First-principles data

According to PBE0-D3(BJ), the gas-phase reaction CH3C(CH2)NH2 → CH3C(CH2)NH + H has a ΔH_r(T = 298 K) of 362.7 kJ/mol and a ΔS_rxn (298 K, 1 bar) of 115 J/(mol K).

According to PW6B95-D3(BJ)//ωB97X-D3(BJ), the gas-phase formation of SiHCl2OOH and HCl from SiHCl3 and H2O2 by protonolysis has a ΔH_r(T = 298 K) of -2.0 kJ/mol.

According to PBE0-D3(BJ), the gas-phase reaction MeCpH → MeCp + H (MeCpH: 1-methylcyclopentadiene) has a ΔH_r(T = 298 K) of 322.9 kJ/mol and a ΔS_rxn (298 K, 1 bar) of 123 J/(mol K).

According to PBE0-D3(BJ), the gas-phase reaction NbF5 → NbF4 + F (remark: not checked against measurements) has a ΔH_r(T = 298 K) of 503.9 kJ/mol and a ΔS_rxn (298 K, 1 bar) of 151 J/(mol K).

According to CCSD(T)//ωB97X-D3(BJ), the gas-phase silylation TiBr4 + Si2Cl6 → Ti(SiCl3)Br3 + SiBrCl3 (remark: not checked against measurements) has a ΔH_r(T = 298 K) of 73.1 kJ/mol.

According to ωB97M-V//ωB97X-D3(BJ), the insertion SiH3N(CH3)2(g) + SiCl2(g) → CH3N(CH3)SiH2SiHCl2(g) has a ΔH_r(T = 298 K) of -128.2 kJ/mol, a Gibbs free energy of reaction at 100 °C and 1 bar of -63.0 kJ/mol, a Gibbs free energy of reaction at 200 °C and 1 bar of -44.5 kJ/mol, a Gibbs free energy of reaction at 300 °C and 1 bar of -26.1 kJ/mol and a Gibbs free energy of reaction at 400 °C and 1 bar of -7.8 kJ/mol.

At the CCSD(T)//ωB97X-D3(BJ) level, the vapor-phase conversion of NbCl5 and SiCl3 into NbCl4 and SiCl4 by an abstraction mechanism (remark: the same calculation in ωB97M-V missed its lab check on transition metals' reaction enthalpies) shows a ΔH_r(T = 298 K) of -177.9 kJ/mol.

According to PW6B95-D3(BJ)//ωB97X-D3(BJ), the gas-phase reaction HF + Si(O)(OSiH3)2 → SiF(OH)(OSiH3)2 (second reactant: a molecular model of a silanone, which is an Si=O; surface modeled: silica) (remark: not checked against measurements) has a ΔH_r(T = 298 K) of -335.5 kJ/mol.

At the CCSD(T)//PBE0-D3(BJ) level, the gas-phase reaction SiH2(NHtBu)2 + H2O → SiH(NHtBu)2(OH) + H2 shows a 298 K reaction enthalpy of -102.6 kJ/mol.

At the CCSD(T)//ωB97X-D3(BJ) level, the gas-phase reaction NH3 + SiCl(OSiH3)3 → HCl + Si(NH2)(OSiH3)3 (second reactant: a molecular model of a chloride; surface modeled: silica) (remark: not checked against measurements) shows a ΔH_r(T = 298 K) of 29.1 kJ/mol.

According to CCSD(T)//PBE0-D3(BJ), the gas-phase reaction SiH2(NHtBu)2 → SiH(NHtBu) + tBuNH2 (remark: not checked against measurements) has a 298 K reaction enthalpy of 208.3 kJ/mol.

At the PBE0-D3(BJ)//ωB97X-D3(BJ) level, the gas-phase addition Nb((CH3)3CN)(N(CH3)2)3 + H2O → Nb((CH3)3CNH)(N(CH3)2)3(OH) (remark: not checked against measurements) shows a ΔH_r(T = 298 K) of -53.9 kJ/mol.